Computed values

[r²SCAN ΔSCF on r²SCAN+rVV10 geometries] F/a-HfO₂ at 6.7 F atoms nm⁻², C atom (bonded to 3 F and C; one of 2 alike) of intact adsorbed hexafluoroacetylacetone (enol), surface concentration Γ = 0.84 nm⁻² (remark: its lab check passed, but had no case like this; one small patch, and a learned potential made the glass; the surface is metastable, as it has a lower form; a bond of the surface opens): EB(C 1s) (adsorbate-free surface E_vac = 0, calibrated to one experimental line) = 297.56 eV
[HSE06 ΔSCF on r²SCAN+rVV10 geometries] Si(100)-(2×1):H,OH with one of each on every dimer and all OH along the same edge of the row, C atom (in a molecule with no bond to the surface; bonded to H and 2 N) of intact adsorbed imidazole, surface concentration Γ = 0.85 nm⁻² (remark: the surface is metastable, as it has a lower form): EB(C 1s) (adsorbate-free surface E_vac = 0, calibrated to one experimental line) = 291.58 eV
[HSE06 ΔSCF on r²SCAN+rVV10 geometries] bare β-Si3N4(10-10), C atom (in C2H5; bonded to 3 H and C) of reacted ZnEt2 (split into C2H5Zn (on N) and C2H5 (on Si)), coverage 0.76 per nm² (remark: its lab check passed, but had no case like this; other products may be lower): EB(C 1s) (adsorbate-free surface E_vac = 0, calibrated to one experimental line) = 290.45 eV
[PBEsol ΔSCF on r²SCAN+rVV10 geometries] bare Ru(0001) surface, C atom (bonded to H, 2 C and Ru, and to Ru of the surface) of intact adsorbed RuCp2, surface concentration Γ = 0.99 nm⁻² (remark: its lab check passed, but had no case like this; partly dissociated, with a bond stretched by over 18%): C 1s core-level binding energy relative to EF (calibrated against one experimental peak) = 284.44 eV
[PBEsol ΔSCF on r²SCAN+rVV10 geometries] amorphous SiO₂ terminated with 2.1 OSiMe3 and 2.1 OH per nm², surface C atom (bonded to 3 H, and to C of the adsorbate; 1.2 Å above the adsorbate-free surface's top heavy atom) beside reacted benzaldehyde (turned into C8H9O (with CH3 from the slab, on Si)), surface concentration Γ = 0.69 nm⁻² (remark: its lab check passed, but had no case like this; one small patch, and a learned potential made the glass; the surface is metastable, as it has a lower form; other products may be lower): EB(C 1s) (adsorbate-free surface E_vac = 0, calibrated to one experimental line) = 289.75 eV
[PBEsol ΔSCF on r²SCAN+rVV10 geometries] (0001) face of GaN with three quarters of its outermost gallium atoms bound to OH and the remainder to H₂O, C atom (in C5HF6O2, which has no bond to the surface; bonded to 3 F and C; one of 2 alike) of reacted hexafluoroacetylacetone (enol) (split into C5HF6O2 (with no bond to the surface) and H (on O)), surface concentration Γ = 0.95 nm⁻² (remark: its lab check passed, but had no case like this; the slab has an unscreened polarization field; the surface is metastable, as it has a lower form; the slab's own field lowers the top's lines by roughly 0.2 eV against the substrate's; other products may be lower): EB(C 1s) (adsorbate-free surface E_vac = 0, calibrated to one experimental line) = 296.80 eV
[HSE06 ΔSCF on r²SCAN+rVV10 geometries] anatase TiO₂(001) hydroxylated to 4.7 terminal OH groups/nm², C atom (bonded to H, O and C, and to O of the surface) of intact adsorbed butanal, surface concentration Γ = 0.78 nm⁻² (remark: the real surface's full reconstruction is left out; at best metastable, as a reacted form is lower; a bond of the surface opens): EB(C 1s) (adsorbate-free surface E_vac = 0, calibrated to one experimental line) = 293.88 eV
[PBEsol ΔSCF on r²SCAN+rVV10 geometries] W(110) with half a monolayer of O adsorbed at three-fold hollows in a (2×1) pattern, C atom (in C5MoO5; bonded to O and Mo; one of 5 alike) of reacted Mo(CO)6 (split into C5MoO5 (on O) and CO (on W)), surface concentration Γ = 0.88 nm⁻² (remark: its lab check passed, but had no case like this; other products may be lower): C 1s core-level binding energy relative to EF (calibrated against one experimental peak) = 286.11 eV
[r²SCAN ΔSCF on r²SCAN+rVV10 geometries] chlorinated (0001) surface of α-Al₂O₃ carrying 5.1 terminal (singly bonded) Cl and 5.1 bridging OH per nm², C atom (in C4H13N2Si; bonded to 3 H and N; C-N 1.50 Å; one of 2 alike) of the adsorbed product of the step O-H* + SiH(NMe2)3 → O-SiH(NMe2)2* + HNMe2, surface concentration Γ = 0.73 nm⁻² (remark: its lab check passed, but had no case like this; the product may have lower forms): EB(C 1s) (adsorbate-free surface E_vac = 0, calibrated to one experimental line) = 292.51 eV
[HSE06 ΔSCF on r²SCAN+rVV10 geometries] clean hexagonal 4H-SiC(112̄0), C atom (bonded to 3 H and O) of intact adsorbed MeOH, surface concentration Γ = 0.93 nm⁻² (remark: at best metastable, as a reacted form is lower; less sure, as electrons probably drifted into a level that the hole pulls down): EB(C 1s) (adsorbate-free surface E_vac = 0, calibrated to one experimental line) = 292.24 eV, C 1s core-level shift with respect to the substrate line = 4.35 eV
[HSE06 ΔSCF on r²SCAN+rVV10 geometries] Si₀.₅Ge₀.₅(100)-2×1 with 1 ML of Cl (one on every dimer atom), C atom (bonded to H, N and C; one of 2 alike) of intact adsorbed pyridine, surface concentration Γ = 0.82 nm⁻² (remark: one random arrangement of the alloy; a bond of the surface opens; less sure, as electrons probably drifted into a level that the hole pulls down): EB(C 1s) (adsorbate-free surface E_vac = 0, calibrated to one experimental line) = 292.00 eV
[RPBE ΔSCF on r²SCAN+rVV10 geometries] bare Ir(111), C atom (bonded to 2 H, N and C; one of 4 alike) of intact adsorbed SiH2(NEt2)2, coverage 0.63 per nm² (remark: its lab check passed, but had no case like this; at best metastable, as a reacted form is lower): C 1s core-level binding energy relative to EF (calibrated against one experimental peak) = 284.93 eV